Computed values

LAK on r2SCAN geometries run on In-Ga-Zn oxide (amorphous, 1:1:4 metal atomic ratio), Ga atom (bonded to 5 O at 1.84 to 2.01 Å), undefected host, quenched structure no. 2 (remark: such values missed their lab check; a learned potential made the glass) finished: ⁷¹Ga NMR quadrupolar coupling parameter C_Q = 18.4 MHz
LAK on r2SCAN geometries run on amorphous In-Ga-O with In:Ga = 1:5, Ga atom (bonded to 5 O; to 6 O without the defect; 2.47 Å from the defect) at interstitial H (charge -1; as a hydroxyl; nearest metals Ga at 2.5 Å, In at 2.5 Å, Ga at 2.5 Å, Ga at 2.8 Å and In at 2.9 Å) (remark: such values missed their lab check; a learned potential made the glass; metals trap two of the electrons, and in HSE06 such forms are almost never as stable as charge +1; the sign means little, as η is near 1) finished: ⁷¹Ga NMR quadrupolar coupling parameter C_Q = -26.3 MHz
r2SCAN with semicore states run on amorphous InGaZnO4 with a low mass density of 5.53 g cm⁻³, Ga atom (bonded to 4 O at 1.82 to 1.89 Å) (the higher in coupling of 2 such), undefected host, quenched structure no. 6 (remark: such values missed their lab check; a learned potential made the glass) finished: ⁷¹Ga NMR quadrupolar coupling parameter C_Q = 15.5 MHz
r2SCAN meta-GGA run on In-Ga-Zn oxide (amorphous, 1:3:2 metal atomic ratio), Ga atom (bonded to 4 O; 3.62 Å from the defect) at an O vacancy (charge +2; the missing O was bonded to 1 Ga and 2 Zn; nearest metals Zn at 2.4 Å, Zn at 2.6 Å, Ga at 2.8 Å, Ga at 3.4 Å and Ga at 3.4 Å) (remark: such values missed their lab check; a learned potential made the glass) finished: ⁷¹Ga NMR quadrupolar coupling parameter C_Q = -15.3 MHz, electric field gradient asymmetry parameter = 0.09
LAK on r2SCAN geometries run on In-Ga-Zn oxide (amorphous, 2:3:1 metal atomic ratio), Ga atom (bonded to 4 O; 2.65 Å from the defect) at interstitial H (charge -1; as a hydroxyl; nearest metals Ga at 2.5 Å, Ga at 2.7 Å, In at 2.8 Å, In at 3.0 Å and Ga at 3.2 Å) (remark: such values missed their lab check; a learned potential made the glass; it may ionize in a larger cell; metals trap two of the electrons, and in HSE06 such forms are almost never as stable as charge +1) finished: ⁷¹Ga NMR quadrupolar coupling parameter C_Q = 16.5 MHz
r2SCAN meta-GGA run on amorphous In-Ga-Zn oxide (In:Ga:Zn = 2:1:2), Ga atom (bonded to 4 O; 2.83 Å from the defect) at an O vacancy (charge +2; the missing O was bonded to 2 Ga and 1 Zn; nearest metals Zn at 2.1 Å, Ga at 2.3 Å, Ga at 2.8 Å, Zn at 3.1 Å and In at 3.1 Å) (remark: such values missed their lab check; a learned potential made the glass) finished: ⁷¹Ga NMR quadrupolar coupling parameter C_Q = 28.2 MHz, electric field gradient asymmetry parameter = 0.01
LAK on r2SCAN geometries run on In-Ga-Zn oxide (amorphous, 1:1:2 metal atomic ratio), Ga atom (bonded to 4 O; 2.98 Å from the defect) at an O vacancy holding two H (charge 0; as two H on metals; the missing O was bonded to 1 In and 3 Zn; nearest metals Zn at 1.8 Å, In at 2.1 Å, Zn at 2.1 Å, Zn at 2.6 Å and Zn at 3.5 Å) (remark: such values missed their lab check; a learned potential made the glass) finished: ⁷¹Ga NMR quadrupolar coupling parameter C_Q = 33.6 MHz
LAK on r2SCAN geometries run on amorphous Ga-Zn-O with Ga:Zn = 1:1, Ga atom (bonded to 4 O; 3.67 Å from the defect) at an O vacancy (charge +2; the missing O was bonded to 1 Ga and 3 Zn; nearest metals Ga at 2.1 Å, Zn at 2.2 Å, Zn at 2.2 Å, Zn at 2.2 Å and Ga at 3.0 Å) (remark: such values missed their lab check; a learned potential made the glass; includes a lasting rearrangement of the glass) finished: ⁷¹Ga NMR quadrupolar coupling parameter C_Q = 21.5 MHz
r2SCAN meta-GGA run on In-Ga-Zn oxide (amorphous, 1:4:1 metal atomic ratio), Ga atom (bonded to 4 O and 1 H; to 5 O without the defect; 1.90 Å from the defect) at an O vacancy holding one H (charge -1; as H on metal; the missing O was bonded to 3 Ga; nearest metals Ga at 1.8 Å, Ga at 2.0 Å, Ga at 2.3 Å, In at 2.8 Å and Ga at 2.9 Å) (remark: such values missed their lab check; a learned potential made the glass; metals trap two of the electrons, and in HSE06 such forms are almost never as stable as charge +1; includes a lasting rearrangement of the glass) finished: ⁷¹Ga NMR quadrupolar coupling parameter C_Q = -21.8 MHz, electric field gradient asymmetry parameter = 0.36
r2SCAN with semicore states run on Ga2O3 (amorphous), Ga atom (bonded to 5 O at 1.87 to 2.06 Å), undefected host, quenched structure no. 3 (remark: such values missed their lab check; a learned potential made the glass) finished: ⁷¹Ga NMR quadrupolar coupling parameter C_Q = 12.1 MHz
HSE06 on r2SCAN geometries run on In-Ga-Zn oxide (amorphous, 1:2:1 metal atomic ratio), Ga atom (bonded to 4 O; 3.68 Å from the defect) at interstitial H (charge +1; as a hydroxyl; nearest metals Zn at 2.4 Å, Zn at 2.5 Å, Zn at 2.7 Å, Ga at 3.1 Å and Ga at 3.1 Å) (remark: such values missed their lab check; a learned potential made the glass) finished: ⁷¹Ga NMR quadrupolar coupling parameter C_Q = 9.5 MHz
LAK on r2SCAN geometries run on amorphous In-Ga-Zn oxide (In:Ga:Zn = 3:2:1), Ga atom (bonded to 4 O; 3.66 Å from the defect) at an O vacancy (charge +2; the missing O was bonded to 2 In and 1 Ga; nearest metals In at 2.2 Å, Ga at 2.3 Å, In at 2.6 Å, In at 3.0 Å and Ga at 3.4 Å) (remark: such values missed their lab check; a learned potential made the glass) finished: ⁷¹Ga NMR quadrupolar coupling parameter C_Q = 12.3 MHz